Computed values

Ca$_{3}$Nd$_{2}$UN$_{6}$ (C2/m) by r2SCAN -> average net Bader charge per Ca atom 1.46 e, average net Bader charge per Nd atom 1.87 e, average net Bader charge per U atom 2.44 e, average net Bader charge per N atom -1.76 e
Hf$_{3}$CTe (Cmcm) by r2SCAN -> theoretical E$_{g}$ 0.00 eV
mu-Nb$_{7}$Co$_{6}$ by r2SCAN -> crystallographic density D$_{x}$ 8.92 g/cc
Bi2CuScSe5 (Cmc21) by r2SCAN+rVV10 -> volume 25.0 Å³ per atom
In2GeS (I-42d) by r2SCAN+rVV10 -> Ge 4p-band center vs. VBM (occupied states) -1.89 eV, 3p-projected electron count per S site in the occupied bands 4.6, S 3p-band center vs. VBM (occupied states) -3.54 eV
Ti$_{2}$RhPd$_{5}$ (Pbam) by r2SCAN -> reflectivity at 450 nm 62 %, reflectivity at 550 nm 67 %, reflectivity at 633 nm 66 %, reflectivity at 650 nm 66 %
Cs2VBr4Cl2 (Fmmm) by r2SCAN+U+rVV10 -> unsigned quadrupole coupling constant (QCC) of V 10.9 MHz, highest V NQR frequency 2.33 MHz, principal EFG component V$_{zz}$ at the Cl site 10.5 ×10²¹ V/m², electric field gradient asymmetry η at the chlorine nucleus 0.17, unsigned quadrupole coupling constant (QCC) of Cl 20.8 MHz, highest Cl NQR frequency 10.4 MHz
Sr2IrN2 (I4/mmm) by r2SCAN (remark: metallic, and in good metals electrons carry most of the heat) -> B/G ratio 1.77, longitudinal sound velocity 4.42 km/s, transverse elastic wave velocity v$_{t}$ 2.51 km/s, mean sound speed 2.79 km/s, θ$_{Debye}$ 310 K, κ$_{min}$ 0.73 W m⁻¹ K⁻¹
TiZnInGa (Pmmm) by r2SCAN -> principal EFG component V$_{zz}$ at the Ga site 7.72 ×10²¹ V/m², electric field gradient asymmetry η at the gallium nucleus 0.15, unsigned quadrupole coupling constant (QCC) of Ga 31.9 MHz, highest Ga NQR frequency 16.0 MHz
TlCuSnTe3 (P21/m) by r2SCAN+rVV10 -> Drude plasma frequency 1.88 eV, root-mean-square Fermi velocity 3.22 ×10⁵ m/s, ρ$_{0λ}$ product 50.5 ×10⁻¹⁶ Ω m², ω$_{p}$,min 1.38 eV, maximum plasma frequency 2.48 eV, product of bulk resistivity and mean free path (ρ$_{0λ}$) along the optimal axis 32.1 ×10⁻¹⁶ Ω m²
La2AgAl4Si3 (P-4m2) by r2SCAN -> ratio of absorption cross-section to particle volume for a small sphere suspended in water at wavelengths of 400 to 700 nm 14 μm²/μm³, ratio of absorption cross-section to particle volume for a small sphere suspended in water at wavelengths of 700 to 1350 nm 4.2 μm²/μm³
Rb$_{3}$SbH$_{2}$ (P$\bar{1}$) by r2SCAN+rVV10 -> principal EFG component V$_{zz}$ at the Sb site 43.3 ×10²¹ V/m², electric field gradient asymmetry η at the antimony nucleus 0.06, unsigned quadrupole coupling constant (QCC) of Sb 569 MHz, highest Sb NQR frequency 171 MHz
Ca$_{2}$ZnIn$_{2}$ (C2/m) by r2SCAN -> stiffness matrix element C$_{44}$ 32.3 GPa, stiffness matrix element C$_{55}$ 26.1 GPa, stiffness matrix element C$_{66}$ 22.8 GPa, stiffness matrix element C$_{15}$ 2.8 GPa, stiffness matrix element C$_{25}$ 1.6 GPa, stiffness matrix element C$_{35}$ 2.3 GPa
Cs$_{2}$PtF$_{5}$ (P4/mmm) by r2SCAN -> energy separation to the next valence band of the same spin 1.05 eV
Ce2(SeO3)3 (Pnma) by r2SCAN+U shifted to the HSE06 gap -> long-wavelength index of refraction 1.86, ε$_{inf}$ 3.45, index of refraction n for 589 nm light 1.88, long-wavelength refractive-index anisotropy 0.062, birefringence Δn at 589 nm 0.065, V-number 46
La$_{2}$YS$_{3}$ (I4/mmm) by r2SCAN -> interband ε$_{2}$ at 3 eV 2.0, interband ε$_{2}$ at 5 eV 4.3